Computed values

Calculations on SiH₄ on the Si-terminated CoSi₂(111) surface bearing 1.3 N,N′-diisopropylacetamidinate ligands per nm² (1.49 nm² cell, iPr-amd: N,N'-diisopropylacetamidinate) with rev-vdW-DF2 yield an adsorbate Si–H bond length of 1.49 Å.